Computed values

Crystal & Symmetry & Case & experiment & Theory & Remark & Result \\
\hline
orthorhombic PdSc & Cmcm, No. 63 & (110) surface plane, thickness t = 9.4 Å & bulk PdSc (CsCl type, Pm-3m): band gap = 0 eV (a metal, no gap) & GGA-PBEsol & - & computed band gap 0.0 eV \\
MgCu2SiS4 & Pmn21 & As substituting for Si, 1 in 4 & - & r²SCAN & - & lattice constant a 7.565 Å; lattice constant b 6.456 Å; lattice constant c 6.209 Å; mean distance from the doped site to its 4 nearest neighbours 2.359 Å; change in volume per atom 2.089 % \\
trigonal Al$_2$CoF$_9$ & P$\bar{3}$m1, No. 164 & - & - & r²SCAN & - & spin polarisation near the Fermi level -100 %; largest spin moment on one atom 3.236 μB \\
monoclinic Al$_4$Cu$_5$Ni & Cm, No. 8 & (010) surface plane, thickness t = 8.1 Å & - & HSE & - & work function 4.6 eV \\
tetragonal Nb$_2$Ta$_2$SrO$_6$ & P4/mmm, No. 123 & neutral vacancy on the O sublattice (2-fold site), calculated in a cell of 33 atoms & - & r²SCAN & - & density of states within about 0.4 eV of the Fermi level 0.259 states/eV per atom \\
SrCu2SiS4 & I-42m & (100) surface, 15.3 Å film & - & DFT-LDA & - & electron affinity 3.3 eV \\
monoclinic Nb$_2$TaV$_2$C$_5$ & C2/m, No. 12 & - & - & HSE & doubtful: it includes the strain energy of another functional's geometry & energy of formation -0.6 eV/atom \\
monoclinic CuIrBa & C2/m, No. 12 & (100) surface plane, thickness t = 15.9 Å & - & r2SCAN+SOC & - & density of states within about 0.2 eV of the Fermi level 0.421 states/eV per atom \\